According to r2SCAN+rVV10, a free-standing (001) film of 2 cation layers cut from tetragonal (P42/nmc) Hf0.5Zr0.5O2 (indexed on a 3.6 × 3.6 × 5.2 Å cell, Hf and Zr in alternate planes, with 2 × (O replaced by 2 F) on each face per 26 Å² cell) (remark: not checked against measurements; the film left that phase as it relaxed, and what it became depends on the search; the bare film was held to its symmetry) has an energy change from the bare film (per O replaced by 2 F, taking up HF and giving off H2O, negative if favorable) of -2.370 eV. At the one-shot HSE06 on r2SCAN+rVV10 orbitals and geometries level, a T-phase (P42/nmc) HfO2 (110) film with 6 layers of metal ions and vacuum on both sides (orientation given for a 3.6 × 3.6 × 5.2 Å bulk cell, each surface carrying 4 adsorbed H2O per 26 Å²) (remark: the same calculation in r2SCAN+rVV10 missed its lab check; the bare film was held to its symmetry) shows an energy change from the bare film (per H2O taken up, negative if favorable) of -1.079 eV. At the PBEsol on r2SCAN+rVV10 geometries level, a free-standing (001) film of 2 cation layers cut from tetragonal (P42/nmc) ZrO2 (indexed on a 3.6 × 3.6 × 5.2 Å cell, with 2 H2O taken up on each face per 26 Å² cell) (remark: the same calculation in r2SCAN+rVV10 missed its lab check; the film left that phase as it relaxed, and what it became depends on the search) shows an energy change from the bare film (per H2O taken up, negative if favorable) of -1.219 eV.